Computed values

| Formula | Symmetry | System | Method | Mean density of states in a window of roughly ±0.2 eV centred on E_F [states/eV per atom] |
|---|---|---|---|---|
| BaGa2Pt | R-3m | (11-20) slab, 8.6 Å film | r2SCAN+SOC | 0.772 |
| Cu2NiSr | R-3m | (11-20) slab, 6.2 Å film | DFT-HSE06 | 0.457 |
| AsNbNi | Pnma | (001) slab, 7.2 Å film | DFT-HSE06 | 0.354 |
| PdAg8 | I4/mmm | - | DFT-PBEsol | 0.254 |
| Al2Au3 | R-3m | - | DFT (LDA) | 0.328 |
| TiB (titanium monoboride) | Cmcm | (100) slab, 6.5 Å film | DFT-r2SCAN | 0.627 |
| MgMoZr2 | P4/mmm | (110) slab, 4.8 Å film | r2SCAN+SOC | 0.972 |
| LaPdSb2 | P4/nmm | - | HISS+SOC | 0.474 |